HSE06 (partly with r2SCAN force constants) + T-matrix and Boltzmann transport run on 3C-SiC (F-43m), vanadium substitutional on Si, charge +1, defect conc. 1E20 cm-3, w/o free-carrier scattering (remark: the same calculation in r2SCAN missed its lab check on dopants that give free carriers; from a small supercell, whose images affect the defect strongly) finished: average phonon-defect scattering rate at 2 THz due to the mass difference only = 0.047 ns⁻¹, average phonon-defect scattering rate at 3 THz due to the mass difference only = 0.28 ns⁻¹, average phonon-defect scattering rate at 4 THz due to the mass difference only = 1.1 ns⁻¹, average phonon-defect scattering rate at 6 THz due to the mass difference only = 12 ns⁻¹, average phonon-defect scattering rate at 8 THz due to the mass difference only = 71 ns⁻¹, average phonon-defect scattering rate at 12 THz due to the mass difference only = 36 ns⁻¹